Calculated properties

orthorhombic BaTiO3 (100)/cubic Si (110), lattice match 4
functional: r2SCAN+rVV10
work of separation: 1.58 J/m2
minimum atom–atom distance between film and substrate: 1.71 Å
interfacial dipole shift: -0.543 eV

cubic Au (110)/hexagonal MnSb (10-10)
functional: r2SCAN+rVV10
work of separation: 1.86 J/m2
minimum atom–atom distance between film and substrate: 2.70 Å
ΔΦ (Au relative to MnSb): 0.401 eV

C2/c LiTa3O8(010) on R-3c Al2O3(01-12)
functional: r2SCAN+rVV10
work of separation: 2.31 J/m2
minimum atom–atom distance between film and substrate: 1.86 Å
interfacial dipole shift: 0.130 eV

hexagonal Nb3S4 (10-10)/trigonal CaMg2N2 (0001)
functional: r2SCAN+rVV10
remark: this method failed a lab check: work of separation
work of separation: 1.64 J/m2

Nb (110)/rock salt-type ZrN (001) interface
functional: r2SCAN+rVV10
work of separation: 3.17 J/m2
work of adhesion (lesser of the work of separation and twice the metal surface energy): 3.17 J/m2
contact angle θ: 73.8 deg
vertical distance across the interface: 2.21 Å

hexagonal ZnO (11-20)/orthorhombic Ta3N5 (001), lattice match 2
functional: r2SCAN+rVV10
work of separation: 1.59 J/m2
minimum atom–atom distance between film and substrate: 1.97 Å
interfacial dipole shift: 0.489 eV

cubic Au (110)/trigonal CaMg2N2 (10-11), lattice match 3
functional: r2SCAN+rVV10
remark: this method failed a lab check: work of separation
work of separation: 1.53 J/m2

Co(0001) on TiO2-ended BaTiO3(001) (cubic perovskite structure)
functional: r2SCAN+rVV10
remark: this method failed a lab check: a work of adhesion's change between two substrates
work of separation: 1.71 J/m2
work of adhesion (lesser of the work of separation and twice the metal surface energy): 1.71 J/m2
contact angle θ: 109 deg